Computed values

compound  space group  case  functional  calculated E_g [eV]  experimental value
W2CoAg4Cu  P4/mmm  -  r2SCAN  0.0  -
In6GaBi  P4/mmm  -  HSE06  0.0  -
HfFe4Zr  F-43m  +1% uniaxial strain along [001]  LDA  0.0  -
krypton (Kr)  Im-3m  -  MN15  9.5  Kr (solid, Fm-3m): band gap 11.61 eV
cubic perovskite strontium metasilicate  -  -  HSE06  4.8  -
HfZr2Pt4Bi4  I-42m  +2.25% shear strain between [100] and [001]  HSE06  0.6  -
chalcopyrite-type CuPN2  -  +0.8% biaxial strain in the (100) plane  GW (G0W0@HSE06)  3.4  -
CsTaF6  R-3m  on the lattice of RbTaF6  r²SCAN+rVV10  7.0  -